Simulation summary

Crystal; Space group; Functional; Result
V2Mn3Al; Cmmm; r2SCAN; "shear modulus 85 GPa; Young's modulus 200 GPa"
Na3TeF; Pm-3m; HSE06; net moment 0.0 μB/atom
ZrNbB4; P6/mmm; r2SCAN; "London penetration depth without defects in r2SCAN, with any correction for spin-orbit coupling 33 nm; coherence length without defects in r2SCAN, with any correction for spin-orbit coupling 2326 nm; product of λ and the phonons' mean square energy in r2SCAN, with any correction for spin-orbit coupling 1032 meV²; logarithmic mean energy of the phonons that couple in r2SCAN, with any correction for spin-orbit coupling 40.0 meV; thermodynamic critical field at 0 K 3 mT"
AgCdInS3; C2221; HSE06; energy of formation -0.6 eV/atom
Hg2TeO4; P21/c; r2SCAN+rVV10; "density 8.47 g/cm³; cohesive energy 2.99 eV/atom"
Ag2CdSnSeS3; Cm; HSE06+D3; net moment 0.0 μB/atom
Y4Ni3Zn; Pmm2; r2SCAN; energy of formation -0.4 eV/atom
Sr3CaSi8(0001) surface; R32; r2SCAN; work function 3.9 eV
Cu2MgO4; I41/amd; Boltzmann equation in the hybrid HSE06; "share of the lattice thermal conductivity that is tunnelling between modes at 300 K by the Boltzmann equation in HSE06 2.22 %; ratio of the best direction's lattice thermal conductivity to the worst's at 300 K by the Boltzmann equation in HSE06 7.28; lattice thermal conductivity in its worst direction at 300 K by the Boltzmann equation in HSE06 6.53 W/(m K); mean width of the phonons, as a share of their frequency, in HSE06 at 300 K 0.9 %; mean lattice thermal conductivity in HSE06 at 300 K 33.85 W/(m K)"
Pb4Os6O19; I23; r2SCAN, from the optical spectrum; plasma energy of the free electrons 0.49 eV
Mn3Co4Ge6; Cmm2; r2SCAN; energy of formation -0.1 eV/atom
cubic boron antimonide; -; r2SCAN; net moment 0.0 μB/atom
La2Hf2O5S2; I4/mmm; r2SCAN with independent particles and HSE06's gap, at 589 nm; "birefringence at 589 nm, if that lies below the direct gap 0.022; refractive index at 589 nm, if that lies below the direct gap 2.25"
SrCu3O4; Cmmm; r2SCAN+U; volume 13 Å³/atom
YNiSb; F-43m; r2SCAN with the gap of HSE06, with independent particles; "film's extinction coefficient k at 193 nm 2.55; film's refractive index n at 193 nm 1.68; thickness for an optical density of 3 at 193 nm 42 nm"
sodium zinc antimonide; P4/nmm; HSE06, intrinsic part, bands filled at 300 K; "spin Hall conductivity in HSE06 3 ħ/e S/cm; spin Hall conductivity in HSE06 with the spin along its own flow 20 ħ/e S/cm"